formula  functional  density of states within about 0.2 eV of the Fermi energy [states/eV per atom]  mean Fermi velocity ⟨vF⟩ [10⁵ m/s]  GH [GPa]  E_VRH [GPa]  single-crystal elastic constant C11 [GPa]  single-crystal elastic constant C12 [GPa]
CaF2-type Ga2Pt  r2SCAN  0.356  11.32  31.48  87.66  157.3  125.2